- Al–ligand bond scission in Al(N(CH$_3$)$_2$)3* giving Al(N(CH$_3$)$_2$)2* + N(CH$_3$)$_2$* on the Al/Ir termination of IrAl(110): harmonic transition-state theory on RPBE//rev-vdW-DF2 log10 of the forward rate coefficient in s⁻¹ at 200 °C 1.9, log10 of the forward rate coefficient in s⁻¹ at 300 °C 3.7, log10 of the forward rate coefficient in s⁻¹ at 400 °C 5.0, log10 k$_b$ (s⁻¹ per site, unit coverages) at 300 °C 4.1, log₁₀ of the surface reaction probability per collision from the gas phase at 300 °C -6.4
- gas-phase dissociative ionization e⁻ + MnMe(CO)4 → Mn(CO)4 + CH3⁺ + 2 e⁻: r2SCAN-D4//ωB97X-D3(BJ) (remark: not checked against measurements; a ground state's spin is unsure) thermochemical threshold E$_{th}$(0 K) 12.21 eV